With r²SCAN+rVV10//rev-vdW-DF2, we obtain for the elementary step CH3CHNCH3* + * → CH3CNCH3* + H* on θ-CuAl2(001) with Al termination (remark: not checked against measurements) a ΔrE for separately adsorbed species of 0.98 eV.
With rev-vdW-DF2, we obtain for CH2CNC* + O* -> CHCNC* + OH* on Ru (10-15) (remark: not checked against measurements) a ΔrE for separately adsorbed species of 0.29 eV.
Calculations on SiH2Cl* → SiHCl* + H* on the Mo/Si-terminated (110) surface of tetragonal MoSi2 with optB88-vdW//rev-vdW-DF2 (remark: not checked against measurements) yield a ΔrE for separately adsorbed species of -0.06 eV.
Calculations on the reaction Mo(N(CH3)2)3* → Mo(N(CH3)2)2* + N(CH3)2* on Mo(321) with RPBE//rev-vdW-DF2 (remark: this method puts whole depositions too far uphill) yield a ΔrE for separately adsorbed species of -1.60 eV.
Calculations on the reaction Rh(CH2CHCH2)* → Rh* + CH2CHCH2* on Al/Rh-terminated RhAl(110) with rev-vdW-DF2 (remark: this method puts whole depositions too far uphill) yield a ΔrE for separately adsorbed species of 0.28 eV.
Calculations on the reaction CH3CH(CH3)NCCH3* → CH3CH(CH3)NCCH2* + H* on Ni/Si-terminated NiSi(111) with r²SCAN+rVV10//rev-vdW-DF2 (remark: not checked against measurements) yield a ΔrE for separately adsorbed species of -0.10 eV.
With RPBE//rev-vdW-DF2, we obtain for the reaction AlH2(CH2CHCH2)* → AlH2* + CH2CHCH2* on Al/Co-terminated CoAl(110) (remark: this method puts whole depositions too far uphill) a ΔrE for separately adsorbed species of 0.15 eV.
With r²SCAN+rVV10, we obtain for the etch step Br2(g) → Br (on 1 Ge) + Br (on 1 Si) (Br2 breaking its Br-Br bond) on bare Si0.5Ge0.5(100), with buckled dimers (p(2×2)) (1.22 nm² cell) (remark: not checked against measurements; one random arrangement of the alloy) a ΔE_rxn from isolated reactants to product of -4.42 eV.